With r2SCAN meta-GGA, we obtain for WMoTe4 [P21/m] (remark: doubtful: it includes the strain energy of another functional's geometry) a formation energy of -0.22 eV per atom.
Calculations on monoclinic NbMoS$_{4}$ [C2/m, #12] with DFT-LDA (remark: doubtful: it includes the strain energy of another functional's geometry) yield a formation energy of -1.13 eV per atom.
With DFT (PBEsol), we obtain for RhCo [C2/m] a formation energy of 0.06 eV per atom.
Calculations on monoclinic HfTi$_{2}$ [C2/m, #12] with r2SCAN+D3(BJ)-ATM+SOC (remark: doubtful: it includes the strain energy of another functional's geometry) yield a formation energy of 0.03 eV per atom.